According to HSE06 ΔSCF on r2SCAN geometries, a complex of substitutional F on the O site and substitutional Ge on the Al site in α-alumina (charge 0, atom: Al with 5 O at 1.80 to 1.99 Å and 1 F at 1.91 Å, 1.9 Å from the defect) (remark: such values missed their lab check, which had only other elements) has an Al 2p core-level binding energy shift from the defect-free crystal of 0.42 eV.

At the PBEsol ΔSCF on r2SCAN geometries level, a complex of substitutional B on the Al site and a missing N atom in wurtzite aluminum nitride (charge +1, atom: Al with 3 N at 1.88 to 1.90 Å, 1.9 Å from the defect) (remark: such values missed their lab check, which had only other elements) shows an Al 2p core-level binding energy shift from the defect-free crystal of 0.41 eV.